Calculated properties

Task: estimate the DFT (r2SCAN) result for NaGa$_3$O$_5$ in C2/m, #12.
Answer: net magnetic moment μ 0.00 μB per atom